Calculated properties

reaction H2O2 + Ge(OH)(GeH3)2(OGeH3) → Ge(OH)(OOH)(GeH3)2 + GeH3(OH) in aqueous solution, 1 M undissociated species in pure water, implicit solvent only
functional: ωB97M-V/SMD//B3LYP-D4
remark: checked against only a few measurements
Gibbs energy of reaction at 25 °C: 0.7 kJ/mol
electronic energy of reaction: 5.2 kJ/mol

reaction S(O)2(OH)(OOH) + GeH(OH)2(GeH3) → H2SO4 + GeH(OH)2(OGeH3) in aqueous solution, 1 M undissociated species in pure water, implicit solvent only
functional: ωB97M-V/SMD//B3LYP-D4
remark: checked against only a few measurements
Gibbs energy of reaction at 25 °C: -396.0 kJ/mol
electronic energy of reaction: -399.3 kJ/mol

the aqueous reaction H2O + Al(OH)2(AsH2)(H2O) → AsH3 + Al(OH)3(H2O), undissociated molecules at 1 mol/L in pure water, no explicit solvent
functional: LC-ωPBE-D3(BJ)/SMD//B3LYP-D4
remark: checked against only a few measurements
Gibbs energy of reaction at 25 °C: -78.1 kJ/mol